DFT results

According to PBEsol ΔSCF on r2SCAN+rVV10 geometries, a surface Rh atom (bonded to 9 Rh, and to Cl and Mo of the adsorbate; 0.1 Å above the adsorbate-free surface's top heavy atom; one of 2 alike) beside the adsorbed product of the step MoOCl4 → MoOCl3* + Cl* on clean Rh(111) (surface concentration Γ = 1.01 nm⁻²) (remark: its lab check passed, but had no case like this; the product may have lower forms) has an EB(Rh 3d5/2) (EF = 0, calibrated to one experimental line) of 306.92 eV and an EB(Rh 3d5/2) − EB(substrate Rh 3d5/2) of -0.30 eV.